compound, symmetry, case, method, result
wurtzite aluminium nitride, -, "titanium dopant on an aluminum site complexed with a germanium dopant on an aluminum site, q = -1, S = 1/2, approximate Cs symmetry", DD-PBE0 on HSE06 geometries, total spin-up minus spin-down population of the Al atoms 0.05 electrons; total spin-up minus spin-down population of the Ge atoms 0.03 electrons; total spin-up minus spin-down population of the N atoms 0.08 electrons; total spin-up minus spin-down population of the Ti atoms 0.84 electrons
α-aluminium oxide, R-3c, "cadmium dopant on an aluminum site, spin-1 center in the +1 charge state, symmetry close to C3", DD-PBE0 on HSE06 geometries, total spin-up minus spin-down population of the Al atoms -0.04 electrons; total spin-up minus spin-down population of the Cd atoms 0.23 electrons; total spin-up minus spin-down population of the O atoms 1.80 electrons